First-principles data

With r2SCAN+rVV10, we obtain for a free-standing (-111) film of 6 cation layers cut from monoclinic (P21/c) HfO2 (bare, doped with 1 Nb for Hf and 1 N for O per 44 Å² cell, dopants in the middle layers) (remark: not checked against measurements) a shortest d(Nb–N) of 1.96 Å and a mean change in the vectors of bonds distant from the dopant sites of 0.01 Å.